PET-OMat-S (machine-learned potential) run on CMo2NTi2 in I-4m2 finished: elastic constant C44 = 62.35 GPa, Poisson's ratio (Hill average) = 0.315, longitudinal speed of sound in a polycrystal = 6.646 km/s, transverse speed of sound in a polycrystal = 3.454 km/s, elastic Debye temperature = 492.4 K
PET-MAD-S 1.6 (machine-learned potential) run on ordered Ge2.5Si0.5N4 in I-4 finished: elastic constant C44 = 171.4 GPa, Poisson's ratio (Hill average) = 0.273, Vickers hardness (empirical estimate) = 17.75 GPa
PET-OMat-S (machine-learned potential) run on CGeSn2 in R3m finished: elastic constant C44 = 31.21 GPa
SevenNet-0 (machine-learned potential) run on CoFeNi in I4mm (remark: doubtful: it relaxed to a cell whose proportions differ from the given one's by over 8%) finished: elastic constant C44 = 65.66 GPa, Poisson's ratio (Hill average) = 0.197; vs expt.: CoFeNi (Fm-3m): Poisson's ratio = 0.35 (polycrystal)
PET-OMAD-S (machine-learned potential) run on Al2NP in R-3m finished: elastic constant C44 = 96.69 GPa, Poisson's ratio (Hill average) = 0.345, longitudinal speed of sound in a polycrystal = 8.140 km/s, transverse speed of sound in a polycrystal = 3.956 km/s, elastic Debye temperature = 580.8 K
PET-MAD-S 1.6+D3(BJ) (machine-learned potential) run on N2SiZn in R3m finished: elastic constant C44 = 83.60 GPa
PET-OMat-S+D3(BJ) (machine-learned potential) run on Cd6SeTe5 in P31m finished: elastic constant C44 = 10.22 GPa, Poisson's ratio (Hill average) = 0.363, longitudinal speed of sound in a polycrystal = 3.156 km/s, transverse speed of sound in a polycrystal = 1.463 km/s, elastic Debye temperature = 152.0 K
MACE-MPA-0 (machine-learned potential) run on IrScSi3 in I4mm finished: elastic constant C44 = 45.87 GPa
PET-MAD-S 1.6 (machine-learned potential) run on Cd2PI in P3m1 finished: elastic constant C44 = 3.81 GPa
PET-OMat-S (machine-learned potential) run on CoFe2O3 in I4/mmm finished: elastic constant C44 = 60.15 GPa
PET-OMat-S+D3(BJ) (machine-learned potential) run on beta-N4Si3 finished: elastic constant C44 = 94.53 GPa; vs expt.: C44 = 120 GPa (β, single crystal, single-crystal grains in sintered ceramic)
PET-OMat-S (machine-learned potential) run on C3Hf2NTi2 in R-3m finished: elastic constant C44 = 170.7 GPa, Poisson's ratio (Hill average) = 0.215
MACE-MPA-0 (machine-learned potential) run on NiPd in P-3m1 finished: elastic constant C44 = 54.17 GPa
PET-MAD-S 1.6+D3(BJ) (machine-learned potential) run on Al3GaPN3 in P63mc finished: elastic constant C44 = 84.19 GPa, highest zone-centre vibration of the computed cell = 701.1 cm⁻¹, energy of mixing from Al3GaN4 and Al3GaP4 in the P63mc structure = 182.4 meV/atom, Poisson's ratio (Hill average) = 0.274, Vickers hardness (empirical estimate) = 13.49 GPa, longitudinal speed of sound in a polycrystal = 8.816 km/s
MEAM (force field) run on FeMnNi in P3m1 finished: elastic constant C44 = 43.63 GPa, Poisson's ratio (Hill average) = 0.349
PET-MAD-S 1.6 (machine-learned potential) run on AgCu2AuSn2 in I4mm finished: elastic constant C44 = 24.23 GPa
r2SCAN+D3(BJ) run on I3P in R-3 finished: elastic constant C44 = 4.82 GPa, Poisson's ratio (Hill average) = 0.215
GFN1-xTB (tight binding) run on N5NbTi4 in R-3m finished: elastic constant C44 = 100.1 GPa
PET-OMAD-S (machine-learned potential) run on Zn6Te5Se in P-4m2 finished: elastic constant C44 = 31.38 GPa, highest zone-centre vibration of the computed cell = 211.2 cm⁻¹
PBEsol run on chalcopyrite MgP2Si finished: elastic constant C44 = 49.62 GPa, Poisson's ratio (Hill average) = 0.315, longitudinal speed of sound in a polycrystal = 7.164 km/s, transverse speed of sound in a polycrystal = 3.723 km/s, elastic Debye temperature = 451.7 K
PBE run on LuSc3Ga2Al2O12 in R3 finished: elastic constant C44 = 73.99 GPa, highest zone-centre vibration of the computed cell = 681.8 cm⁻¹
PET-MAD-S 1.6+D3(BJ) (machine-learned potential) run on BiI6Sb in P312 finished: elastic constant C44 = 4.00 GPa
MACE-MPA-0 (machine-learned potential) run on La4O12SiZr2 in R-3 finished: elastic constant C44 = 66.55 GPa, highest zone-centre vibration of the computed cell = 709.5 cm⁻¹, Poisson's ratio (Hill average) = 0.313, longitudinal speed of sound in a polycrystal = 6.183 km/s, transverse speed of sound in a polycrystal = 3.225 km/s, elastic Debye temperature = 457.0 K
PBE+D3(BJ) run on CdSe in P4/nmm finished: elastic constant C44 = 19.69 GPa
PBE run on P2SbSnSr2 in P4mm finished: elastic constant C44 = 14.58 GPa
PET-MAD-S 1.6 (machine-learned potential) run on ordered Hf0.2Ti0.8N in R-3m finished: elastic constant C44 = 186.1 GPa, Poisson's ratio (Hill average) = 0.247
MEAM (force field) run on FePd in R-3m finished: elastic constant C44 = 30.85 GPa
SevenNet-l3i5 (machine-learned potential) run on GeHfO8TiZr in I-4 finished: elastic constant C44 = 36.84 GPa, highest zone-centre vibration of the computed cell = 745.1 cm⁻¹, Poisson's ratio (Hill average) = 0.407, longitudinal speed of sound in a polycrystal = 6.256 km/s, transverse speed of sound in a polycrystal = 2.483 km/s, elastic Debye temperature = 378.5 K
PBEsol run on GaLiO2 in P4/mmm finished: elastic constant C44 = 139.7 GPa
PET-OMat-S (machine-learned potential) run on CCr2NNb2 in P4mm finished: elastic constant C44 = 109.4 GPa, Poisson's ratio (Hill average) = 0.274, longitudinal speed of sound in a polycrystal = 7.614 km/s, transverse speed of sound in a polycrystal = 4.249 km/s, elastic Debye temperature = 622.6 K
PET-OMAD-S (machine-learned potential) run on HfZr3N4 in P-6m2 finished: elastic constant C44 = 138.9 GPa
SevenNet-l3i5 (machine-learned potential) run on Al5Cu2Ni2Pt in P3m1 finished: elastic constant C44 = 28.32 GPa, Poisson's ratio (Hill average) = 0.374, longitudinal speed of sound in a polycrystal = 5.273 km/s, transverse speed of sound in a polycrystal = 2.363 km/s, elastic Debye temperature = 326.0 K